1. In4Sb3Se (space group I-42m): r2SCAN, intrinsic part, bands filled at 300 K r2SCAN spin Hall conductivity with spin polarization parallel to the spin current 18 ħ/e S/cm, σSH (r2SCAN) -210 ħ/e S/cm
2. rock-salt YAs (space group Fm-3m): r2SCAN, intrinsic part, bands filled at 300 K r2SCAN spin Hall conductivity with spin polarization parallel to the spin current 0 ħ/e S/cm, σSH (r2SCAN) 72 ħ/e S/cm
3. Ti2Ge (space group P-62m): r2SCAN, intrinsic part, bands filled at 300 K r2SCAN spin Hall conductivity with spin polarization parallel to the spin current 1 ħ/e S/cm, σSH (r2SCAN) -31 ħ/e S/cm
4. Hf2SnP (space group P63/mmc): r2SCAN, intrinsic part, bands filled at 300 K r2SCAN spin Hall conductivity with spin polarization parallel to the spin current 84 ħ/e S/cm, σSH (r2SCAN) -742 ħ/e S/cm
5. 1T-TiTe2 (space group P-3m1): r2SCAN, intrinsic part, bands filled at 300 K r2SCAN spin Hall conductivity with spin polarization parallel to the spin current 86 ħ/e S/cm, σSH (r2SCAN) -74 ħ/e S/cm
6. hexagonal Pd2Ge: r2SCAN, intrinsic part, bands filled at 300 K r2SCAN spin Hall conductivity with spin polarization parallel to the spin current 109 ħ/e S/cm, σSH (r2SCAN) 149 ħ/e S/cm
7. Ir3Ge2 (space group Cmcm): r2SCAN, intrinsic part, bands filled at 300 K r2SCAN spin Hall conductivity with spin polarization parallel to the spin current 221 ħ/e S/cm, σSH (r2SCAN) 142 ħ/e S/cm
8. Hf5O2 (space group C2/c): r2SCAN, intrinsic part, bands filled at 300 K r2SCAN spin Hall conductivity with spin polarization parallel to the spin current 219 ħ/e S/cm, σSH (r2SCAN) -369 ħ/e S/cm
9. ThPd (space group Cmcm): r2SCAN, intrinsic part, bands filled at 300 K r2SCAN spin Hall conductivity with spin polarization parallel to the spin current 316 ħ/e S/cm, σSH (r2SCAN) 498 ħ/e S/cm
10. Mo2Ga2C (space group P63/mmc): r2SCAN, intrinsic part, bands filled at 300 K r2SCAN spin Hall conductivity with spin polarization parallel to the spin current 23 ħ/e S/cm, σSH (r2SCAN) 25 ħ/e S/cm
11. 3R-Nb2CS2: r2SCAN, intrinsic part, bands filled at 300 K r2SCAN spin Hall conductivity with spin polarization parallel to the spin current 21 ħ/e S/cm, σSH (r2SCAN) -51 ħ/e S/cm
12. Ta2Ga (space group I4/mcm): r2SCAN, intrinsic part, bands filled at 300 K r2SCAN spin Hall conductivity with spin polarization parallel to the spin current 13 ħ/e S/cm, σSH (r2SCAN) -721 ħ/e S/cm
13. Ta2BC (space group Cmcm): r2SCAN, intrinsic part, bands filled at 300 K r2SCAN spin Hall conductivity with spin polarization parallel to the spin current 463 ħ/e S/cm, σSH (r2SCAN) -575 ħ/e S/cm
14. B1 LaBi: r2SCAN, intrinsic part, bands filled at 300 K r2SCAN spin Hall conductivity with spin polarization parallel to the spin current 0 ħ/e S/cm, σSH (r2SCAN) -76 ħ/e S/cm
15. Ta7B4C4 (space group Immm): r2SCAN, intrinsic part, bands filled at 300 K r2SCAN spin Hall conductivity with spin polarization parallel to the spin current 52 ħ/e S/cm, σSH (r2SCAN) -484 ħ/e S/cm
16. Nb5Ga3 (space group I4/mcm): r2SCAN, intrinsic part, bands filled at 300 K r2SCAN spin Hall conductivity with spin polarization parallel to the spin current 58 ħ/e S/cm, σSH (r2SCAN) -352 ħ/e S/cm